compound & symmetry & system & theory & density of states within about 0.4 eV of the Fermi level [states/eV per atom] & spin polarisation near the Fermi level [%] & net spin moment of the cell [μB] & largest spin moment on one atom [μB] \\
\hline
CoPtO$_{4}$ & I4$_{1}$md, #109 & cobalt-site aluminum (Al$_{\mathrm{Co}}$), 1 in 4 & HISS & 0.057 & -97.87 & 4 & 0.396 \\